formula; system; functional; result
Au₅Ag; film, in (101̄0) orientation,, ~9 Å slab cut parallel to the {11-20} planes of the hexagonal parent structure; rev-vdW-DF2; average DOS within approximately ±0.2 eV of the Fermi level 0.294 states/eV per atom
spodumene (LiAlSi₂O₆); (001)-oriented surface, d_slab = 9.8 Å; DFT (r2SCAN); IP 6.53 eV